Simulation summary

* orthorhombic ZnGeN2 in Pna21: a calculation of effective masses (r2SCAN on HSE06's structure, without spin-orbit coupling) electron density-of-states effective mass 0.20 m_e, hole DOS mass 1.74 m_e, avg. mh* 1.37 m_e, minimum energy separation to the next conduction band for states near the CBM 2.43 eV, smallest principal value of the conduction-band effective mass tensor 0.20 m_e, maximum directional electron effective mass 0.22 m_e
* Rb2CeO3 in C2/m: r²SCAN calculated bandgap energy 2.49 eV